DFT results

ordered Mg0.25Hg0.5Cd0.25S (I-42m, #121) was studied in the study of doping limits (r2SCAN+rVV10, against HSE06's band edges), where its n-type pinning energy below the CBM equals -0.30 eV, its p-type pinning energy relative to the VBM equals 0.35 eV and its doping limit (lesser of n-type and p-type) equals -0.30 eV.
Within r2SCAN meta-GGA, Au2F8Sn (P-1, #2) is found to have a mean atomic volume of 14.9 A^3/atom.
Within r2SCAN meta-GGA, Sb2ScZr3 (I4mm, #107) is found to have a modulus of rigidity of 41 GPa and a Young's modulus (Y) of 109 GPa.
Br3GaIn (P21/c, #14) was studied in HSE06 hybrid DFT, where its calculated band-gap energy equals 3.61 eV.
CoGdSi2 (Amm2, #38) was studied in r2SCAN meta-GGA (remark: the magnetic order is undecided), where its magnetization M equals 0.00 μB/atom.
Within r2SCAN meta-GGA, the (0001) surface of LuAuGe (P63mc) is found to have a surface energy σ of 1.40 J/m^2.
Pt2HgPo3 (P-3m1) was studied in r2SCAN meta-GGA, where its mean atomic volume equals 27.3 A^3/atom.
BiTe3Tm (R3m, #160) was studied in r2SCAN+D4, where its theoretical density equals 7.38 g cm⁻³ and its energy relative to competing phases equals 25 meV per atom.